Calculated properties

According to BLYP, spinel CdCr2O4 (Fd-3m) (remark: the highest polar mode's) has a transverse optical phonon frequency at the Γ point of 540 cm⁻¹.

According to HSE06+D3, zinc-blende HgSe (F-43m) has a transverse optical phonon frequency at the Γ point of 133 cm⁻¹. Experimentally, it has a zone-centre TO phonon of 121 cm⁻¹ (cubic).

At the HSE level, zinc-blende CdTe shows a transverse optical phonon frequency at the Γ point of 135 cm⁻¹. In the lab, it shows a zone-centre TO phonon of 140 cm⁻¹ (zincblende, 300 K, FIR reflectivity and Raman).

At the vdW-DF3-opt2 level, rock-salt NaBr shows a transverse optical phonon frequency at the Γ point of 143 cm⁻¹. Experimentally, it has a zone-centre TO phonon of 134 cm⁻¹ (infrared reflectivity oscillator fit).

At the r²SCAN level, monoclinic GaTe (C2/m) (remark: the highest polar mode's) shows a transverse optical phonon frequency at the Γ point of 274 cm⁻¹.

According to vdW-DF3-opt2, rock-salt InTe has a transverse optical phonon frequency at the Γ point of 86.3 cm⁻¹.

At the LAK level, cubic SrTiO3 (Pm-3m) (remark: the highest polar mode's) shows a transverse optical phonon frequency at the Γ point of 532 cm⁻¹.

At the r²SCAN level, wurtzite BeO (remark: the highest polar mode's) shows a transverse optical phonon frequency at the Γ point of 736 cm⁻¹. Experimentally, it has a zone-centre TO phonon of 684 cm⁻¹ (wurtzite, single crystal, A1).

According to r2SCAN+D3, cubic GaSb has a transverse optical phonon frequency at the Γ point of 228 cm⁻¹. In the lab, it shows a zone-centre TO phonon of 27.7 meV (zincblende, 300 K).

At the r2SCAN+D4 level, diamond-cubic Ge shows a transverse optical phonon frequency at the Γ point of 300 cm⁻¹ and a LO phonon frequency at Γ of 300 cm⁻¹. When Ge (Fd-3m) is measured, the zone-centre TO phonon is 37.7 meV (diamond, zone-centre optic phonon, LO and TO degenerate) and the zone-centre LO phonon is 301 cm⁻¹ (diamond, 298 K).

According to LDA, NaI (Fm-3m) has a transverse optical phonon frequency at the Γ point of 131 cm⁻¹. In the lab, it shows a zone-centre TO phonon of 117 cm⁻¹ (infrared reflectivity oscillator fit).

At the revPBE level, zinc-blende ZnS (F-43m) shows a transverse optical phonon frequency at the Γ point of 250 cm⁻¹. Measurements on ZnS (F-43m) find a zone-centre TO phonon of 274 cm⁻¹ (zincblende).

At the BLYP level, xenotime ErPO4 (remark: the highest polar mode's) shows a transverse optical phonon frequency at the Γ point of 991 cm⁻¹.

At the HSE level, CsCl-type CsBr (Pm-3m) shows a transverse optical phonon frequency at the Γ point of 59.2 cm⁻¹. Experiment gives CsBr (Pm-3m) a zone-centre TO phonon of 74 cm⁻¹ (infrared absorption maximum).

At the HSE level, pyrochlore Nd2Zr2O7 (remark: the highest polar mode's) shows a transverse optical phonon frequency at the Γ point of 503 cm⁻¹.

According to revPBE, stibnite-type Bi2S3 (remark: it relaxed far from the starting structure; the highest polar mode's) has a transverse optical phonon frequency at the Γ point of 295 cm⁻¹.

According to r2SCAN+D3, ZnCr2O4 (Fd-3m) (remark: the highest polar mode's) has a transverse optical phonon frequency at the Γ point of 616 cm⁻¹.

According to LAK, zinc-blende ZnSe has a transverse optical phonon frequency at the Γ point of 199 cm⁻¹. In the lab, it shows a zone-centre TO phonon of 205 cm⁻¹ (zincblende).

At the BEEF-vdW level, galena (PbS) shows a transverse optical phonon frequency at the Γ point of 27.3 cm⁻¹. Experimentally, it has a zone-centre TO phonon of 8.1 meV (rock salt, 4 K).

According to B3LYP, portlandite Ca(OH)2 (remark: the highest polar mode's) has a transverse optical phonon frequency at the Γ point of 3832 cm⁻¹.

At the LDA level, NaCl-type SrSe shows a transverse optical phonon frequency at the Γ point of 143 cm⁻¹. Measurements on it find a zone-centre TO phonon of 141 cm⁻¹.

According to GGA-PBEsol, zircon-type NdVO4 (remark: the highest polar mode's) has a transverse optical phonon frequency at the Γ point of 806 cm⁻¹.

At the PBE+D3 level, Cs2HfF6 (P-3m1) (remark: the highest polar mode's) shows a transverse optical phonon frequency at the Γ point of 451 cm⁻¹.

At the r²SCAN level, pyrophanite (MnTiO3) (R-3) (remark: the highest polar mode's) shows a transverse optical phonon frequency at the Γ point of 667 cm⁻¹.